DFT results

Q: What does r²SCAN give for $\mathrm{Hf_{Ca}}$ (site 2 of 3) in trigonal Ca$_{2}$MgAg$_{3}$ in P-3m1 (substituted fraction x = 1/12)?
A: The substitution energy is 0.88 eV.

Task: estimate the r2SCAN+SOC result for Zn substituting for Ga in RuIr6Ga in P4/mmm (1 in 4) (remark: doubtful: it includes the strain energy of another functional's geometry).
Answer: substitution energy 0.37 eV

Q: What does rVV10 give for $\mathrm{Ge_{Bi}}$ in rhombohedral Sr$_{3}$Bi$_{2}$Se$_{6}$ in R-3m (substituted fraction x = 1/6)?
A: The substitution energy is 1.09 eV.

Q: What does HSE give for Ge substituting for Ga (site 2 of 2) in InGa4As2Sb3 in F222 (1 in 12) (remark: doubtful: it includes the strain energy of another functional's geometry)?
A: The substitution energy is 1.35 eV.

Q: What does r2SCAN+SOC give for Ge substituting for Al in Ir3RhAl4 in I4/mmm (1 in 16) (remark: doubtful: it includes the strain energy of another functional's geometry)?
A: The substitution energy is 2.59 eV.

Task: estimate the GGA-PBEsol result for $\mathrm{Pt_{Cu}}$ in hexagonal V$_{4}$AuCuC$_{2}$ in P-6m2 (substituted fraction x = 1/4).
Answer: substitution energy -1.67 eV

Task: estimate the r²SCAN result for $\mathrm{Au_{Cd}}$ in monoclinic CdZn$_{3}$S$_{2}$Se$_{2}$ in Cm (substituted fraction x = 1/4).
Answer: substitution energy 2.55 eV

Task: estimate the r²SCAN result for $\mathrm{Mn_{Ti}}$ (site 2 of 3) in rhombohedral Ti$_{4}$Pt$_{3}$ in R-3 (substituted fraction x = 1/16) (remark: doubtful: the cells may be in different spin or electronic states, so their differences needn't come from the stated change).
Answer: substitution energy -0.17 eV